| compound | space group | method | nonpolar reference energy per atom above the polar state [meV atom⁻¹] |
|---|---|---|---|
| monoclinic magnesium aluminum boride MgAl$_{2}$B$_{28}$ | Cm | DFT-r2SCAN | 362 |